According to HSE06 on r2SCAN geometries, an In atom (bonded to 5 O; 3.81 Å from the defect) at an O vacancy holding one H (charge +1; as H on metal; the missing O was bonded to 3 Ga and 1 Zn; nearest metals Ga at 2.1 Å, Zn at 2.2 Å, Ga at 2.4 Å, Ga at 2.5 Å and Ga at 3.1 Å) in low-density a-InGaZnO4 model with ρ = 5.53 g·cm⁻³ (remark: such values missed their lab check, which had only other elements; a learned potential made the glass; the structure isn't a minimum in HSE06) has a ¹¹⁵In C_Q of 121 MHz.